[TASK on r2SCAN+rVV10 geometries] (0001)-oriented wurtzite Al0.75Y0.25N between short-circuited hafnium-terminated HfN(111) electrodes, 8 cation planes thick, ordered alloy with zigzag chains of the rarer cation, rock-salt HfN strained to fit the film, abrupt single-domain model (remark: the same calculation in HSE06 missed its lab check): electron barrier height for polarization directed away from the interface = 1.24 eV, electron barrier height for polarization directed toward the interface = 1.76 eV, depth of the valence-band maximum below the electrode Fermi level (P away from the interface) = 3.07 eV, p-type Schottky barrier with polarisation pointing towards the interface = 2.55 eV
[r2SCAN+rVV10] CoAl(001)/KNbO3(001)/CoAl(001) capacitor (P4mm film, Co-terminated electrodes) under short-circuit boundary conditions, 16 cation planes thick, ending in NbO2 below and KO above, CsCl-type CoAl strained to fit the film, abrupt single-domain model, polarized toward the top interface, reached by spontaneous reversal from the opposite polarity (remark: the same calculation in HSE06 missed its lab check; sensitive to the k-mesh; carriers spilled into the film in r2SCAN+rVV10, so barriers and fields reflect a pinned band edge, not the interface): electron barrier height for polarization directed away from the interface = 0.40 eV, electron barrier height for polarization directed toward the interface = -0.16 eV, depth of the valence-band maximum below the electrode Fermi level (P away from the interface) = 1.58 eV, p-type Schottky barrier with polarisation pointing towards the interface = 2.13 eV
[PBEsol on r2SCAN+rVV10 geometries] parallel-plate capacitor of wurtzite-type Al0.86B0.14N(0001) with both Pt(111) plates grounded, 8 cation planes thick, ordered alloy with zigzag chains of the rarer cation, fcc Pt strained to fit the film, abrupt single-domain model (remark: the same calculation in HSE06 missed its lab check; an electrode reconstructed): electron barrier height for polarization directed away from the interface = 3.33 eV, electron barrier height for polarization directed toward the interface = 3.29 eV, depth of the valence-band maximum below the electrode Fermi level (P away from the interface) = 1.13 eV, p-type Schottky barrier with polarisation pointing towards the interface = 1.17 eV
[PBEsol with a finer k-mesh on r2SCAN+rVV10 geometries] (001)-oriented polar orthorhombic Hf0.5Zr0.5O2 (space group Pca2_1) between short-circuited titanium-terminated TiN(111) electrodes, 8 cation planes thick, ordered alloy, rock-salt TiN strained to fit the film, abrupt single-domain model, polarization counted from cubic fluorite, with W in place of all the outermost cations and 1 O added for each outermost cation at its top interface, polarized away from the top interface (remark: the same calculation in HSE06 missed its lab check; the film became distorted at an interface): electron barrier height for polarization directed away from the interface = 1.94 eV, electron barrier height for polarization directed toward the interface = 0.27 eV, depth of the valence-band maximum below the electrode Fermi level (P away from the interface) = 2.08 eV, p-type Schottky barrier with polarisation pointing towards the interface = 3.76 eV
[r2SCAN+rVV10] a shorted capacitor of polar (Pca21) HfO2 (111) between Ru(0001) electrodes, 6 cation planes thick, hcp Ru strained to fit the film, abrupt single-domain model, polarization counted from cubic fluorite, with 1/2 O removed for each outermost cation at its top interface, polarized toward the top interface (remark: the same calculation in HSE06 missed its lab check): electron barrier height for polarization directed away from the interface = 2.00 eV, electron barrier height for polarization directed toward the interface = 1.84 eV, depth of the valence-band maximum below the electrode Fermi level (P away from the interface) = 2.92 eV, p-type Schottky barrier with polarisation pointing towards the interface = 3.09 eV
[PBEsol on r2SCAN+rVV10 geometries] a shorted capacitor of tetragonal (P4mm) BaTiO3 (001) on SrO-ended SrRuO3(001) and under Ag(001), 17 cation planes thick, ending in TiO2, cubic perovskite SrRuO3 and fcc Ag strained to fit the film, abrupt single-domain model, polarized away from the top interface (remark: the same calculation in HSE06 missed its lab check; sensitive to spin; carriers spilled into the film in r2SCAN+rVV10, so barriers and fields reflect a pinned band edge, not the interface): electron barrier height for polarization directed away from the interface = -0.06 eV, electron barrier height for polarization directed toward the interface = 0.01 eV, depth of the valence-band maximum below the electrode Fermi level (P away from the interface) = 1.89 eV, p-type Schottky barrier with polarisation pointing towards the interface = 1.82 eV
[LDA on r2SCAN+rVV10 geometries] tetragonal P4mm PbZr0.5Ti0.5O3(001) ferroelectric capacitor with Pd(001) electrodes under short-circuit boundary conditions, 17 cation planes thick, ending in PbO, ordered alloy, fcc Pd strained to fit the film, single domain (remark: the same calculation in HSE06 missed its lab check; an interface reacted): electron barrier height for polarization directed away from the interface = 1.51 eV, electron barrier height for polarization directed toward the interface = 1.72 eV, depth of the valence-band maximum below the electrode Fermi level (P away from the interface) = 0.82 eV, p-type Schottky barrier with polarisation pointing towards the interface = 0.61 eV
[PBEsol on r2SCAN+rVV10 geometries] a shorted capacitor of polar (Pca21) Hf0.5Zr0.5O2 (001) between Ta-ended TaN(111) electrodes, 8 cation planes thick, ordered alloy, rock-salt TaN strained to fit the film, abrupt single-domain model, polarization counted from cubic fluorite, with 1/2 O removed for each outermost cation at its top interface, polarized away from the top interface (remark: the same calculation in HSE06 missed its lab check; an electrode reconstructed): electron barrier height for polarization directed away from the interface = 1.06 eV, electron barrier height for polarization directed toward the interface = 1.57 eV, depth of the valence-band maximum below the electrode Fermi level (P away from the interface) = 2.99 eV, p-type Schottky barrier with polarisation pointing towards the interface = 2.48 eV